Calculated properties

DFT-r2SCAN predicts that a neutral O vacancy in post-perovskite MgGeO3 in Cmcm (O-rich) has a formation enthalpy of 4.86 eV.
DFT-r2SCAN gives BaSrSc6Ti2Os6Sb2 in #99 a formation enthalpy of -0.72 eV/atom.
RPBE predicts that terbium sesquibromide (Tb2Br3) in #12 (compare: elements) (remark: 4f levels left out) has a V0 (RPBE) of 40.01 A^3/atom and an E_form (GGA-RPBE) of -1.499 eV/atom.
DFT-r2SCAN predicts that YPaAs2 (yttrium protactinium arsenide) in #166 has a G of 56 GPa and a Young modulus of 140 GPa.
DFT-r2SCAN gives Gd2S3-type Sc2O3 in Pnma a calculated band-gap energy of 2.89 eV. As measured, Sc2O3 (Ia-3) has a band gap of 5.9 eV (single crystal).
r2SCAN+rVV10 gives Ruddlesden-Popper bilayer calcium ruthenate a G of 65 GPa and a Young modulus of 173 GPa.
rev-vdW-DF2 gives Bi2Se2S in #166 a net spin moment of 0.00 Bohr magnetons per atom.
DFT-r2SCAN gives the (21-31) surface of PaTc3B2 in P6/mmm a γ_surf of 2.18 J/m^2.
DFT-r2SCAN gives intermetallic Ag18AuHg3In6 in #176 a calculated band-gap energy of 0.00 eV.
r2SCANh predicts that LiMg5Nb5O17(SO4) in #1 has a calculated Eg^dir of 5.01 eV, a density of 3.83 g cm⁻³ and an E_hull (compound itself excluded from the hull) of 95 meV per atom.
r2SCAN+D4 predicts that YbSbSe3 in P21/c (remark: the magnetic order is undecided) has a net spin moment of 0.00 Bohr magnetons per atom.
LDA against the same mixture relaxed again gives ScZr2VN4 in I4/mmm (compare: mixture) a formation energy with respect to competing phases (LDA) of 135 meV per atom.